{"formula": "the gas-phase abstraction Ni(Me-amd)2 + CH3 → Ni(CH3NC(CH2)NCH3)(Me-amd) + CH4", "case": "Me-amd: N,N'-dimethylacetamidinate", "xc": "ωB97X-D3(BJ)", "C-H distance (reacting bond in the first reactant) [Å]": 1.10, "C-H Mayer bond order (reacting bond in the first reactant)": 0.94, "Hirshfeld charge on the Ni in the first reactant [e]": 0.18, "Hirshfeld charge on the C at the reaction site in the first reactant [e]": -0.10}
{"formula": "reactant complex of the gas-phase abstraction Ti(N(CH3)2)2Cl2 + H → Ti(CH3NCH2)(N(CH3)2)Cl2 + H2", "case": "spin doublet", "xc": "ωB97X-D3(BJ)", "C-H distance (bond that the reaction breaks) [Å]": 1.10, "C-H Mayer bond order (bond that the reaction breaks)": 0.93, "H-H distance (bond that the reaction forms) [Å]": 3.00, "H-H Mayer bond order (bond that the reaction forms)": 0.00}